First-principles data

When Y2In2AlGa3O12 (#146) is calculated with GGA-PBEsol, the hole mass (harmonic mean over directions) is 1.900 m_e and the energy of mixing from YInGa2O6 and YInAl2O6 in the R3 structure is -0.051 meV/atom. We ran r2SCAN+rVV10 on WMoS2Se2 (#8) and found that its hole mass (harmonic mean over directions) is 0.852 m_e.